Simulation summary

1. bare monoclinic ZrO2(-111), surface Zr atom (bonded to 6 O, and to O of the adsorbate; 1.3 Å below the adsorbate-free surface's top heavy atom; one of 2 alike) beside reacted acetic acid (split into C2H3O2 (on Zr) and H (on O)), coverage 0.75 per nm²: r2SCAN on r2SCAN+rVV10 geometries (remark: other products may be lower) ground-state Bader charge of Zr 2.67 e, QTAIM charge of Zr in the presence of the core hole, including the hole's charge 2.71 e, difference between the highest and lowest initial-state Zr 3d5/2 shifts of like atoms 0.05 eV